Q: What does hybrid DFT (HSE06) give for Pb2MgSnCl8 (P2/m)?
A: The theoretical energy gap is 3.65 eV.

Task: estimate the hybrid DFT (HSE06) result for C<sub>30</sub>H<sub>44</sub>N<sub>2</sub>O<sub>4</sub> (P-1, No. 2).
Answer: theoretical energy gap 2.88 eV